Calculated properties

With DFT (r2SCAN), we obtain for V₄MoAl in P4/mmm (under an applied pressure of 4 GPa) a relative volume variation of -2.034 %.
With DFT (PBEsol), we obtain for Mg₃V₂O₈ (magnesium orthovanadate) in Cmce a lowest optical phonon frequency at Γ (imaginary shown as negative) of 136.2 cm^-1, an ε_∞ (isotropic average) of 3.798 and an orientationally averaged refractive index in the long-wavelength limit of 1.949.